NH4Br (P-43m), element: N, hole: whole
functional: HSE06, with a whole hole
first inflection point of the N K-edge (HSE06): 405.0 eV
energy of the first absorption maximum at the nitrogen K edge calculated with HSE06: 405.5 eV
HSE06 σ_abs at the first N K-edge XAS peak: 6.533 Mb
position of the most intense feature in the nitrogen K-edge spectrum with the HSE06 hybrid functional: 405.5 eV